Simulation summary

At the transition-state theory on optB88-vdW//r²SCAN+rVV10 (no better than guessing on published processes) level, the initial uptake of tetrakis(dimethylamido)hafnium after the inhibitor acetylacetone (enol) (100 Pa; a layer with a one-molecule gap in each cell wherever it stays) on bare Mo(110) versus amorphous HfO2 with 6.7 OH per nm² (precursor at 10 Pa) (remark: r2SCAN+rVV10 missed its lab check on sticking probabilities; first steps on ideal surfaces, not a film's selectivity; one patch of a glass that a learned potential made; the limits are for a further step that takes 1 s or no time; this approach missed its lab check on selectivity; uptake on HfO2 is rough; uptake on Mo(110) is rough) shows a minimum log10 ratio of the uptake rate on Mo(110) to that on HfO2 at 150 °C of -3.7, a minimum log10 ratio of the uptake rate on Mo(110) to that on HfO2 at 250 °C of -3.0, a minimum log10 ratio of the uptake rate on Mo(110) to that on HfO2 at 350 °C of -2.4, an upper bound on log10 of the uptake-rate ratio, Mo(110) to HfO2, at 150 °C of 7.0, an upper bound on log10 of the uptake-rate ratio, Mo(110) to HfO2, at 250 °C of 5.7 and an upper bound on log10 of the uptake-rate ratio, Mo(110) to HfO2, at 350 °C of 4.8.